First-principles data

We ran PBEsol on NiPt$_{2}$Co$_{3}$Pd$_{2}$ (#119) and found that its V/N is 13 Å^3/atom.

When PbNiK$_{2}$O$_{4}$ (#10) (ferromagnetically ordered) is calculated with PBEsol, the V/N is 14 Å^3/atom.